- MgGeP2 in P41212: r2SCAN+rVV10 total magnetic moment per atom 0.0 μ_B/atom
- Ho3Ag2F11 in Pm, no. 6: r2SCAN (remark: 4f moments left out) total magnetic moment per atom 0.0 μ_B/atom